Compound; System; Theory; Remark; Dissociation energy into 2 separate interstitial H atoms 6.9 Å into amorphous InGaZn4O7 (positive if bound), Fermi level at the valence band maximum of amorphous InGaZn4O7 [eV]; Binding energy relative to 2 separated H interstitials 6.9 Å deep in amorphous InGaZn4O7 (positive for binding), with the Fermi level at the a-InGaZn4O7 midgap [eV]; Dissociation energy into 2 separate interstitial H atoms 6.9 Å into amorphous InGaZn4O7 (positive if bound), Fermi level at the conduction band minimum of amorphous InGaZn4O7 [eV]
O vacancy with 2 added H atoms near the amorphous Al2O3/amorphous InGaZn4O7 interface; 1.0 Å into the amorphous InGaZn4O7 from interface 1; r²SCAN; "one site in one model; a lower structure may be missing; the passivant doesn't stay bonded at the defect; not checked against measurements"; -0.98; -0.98; -0.98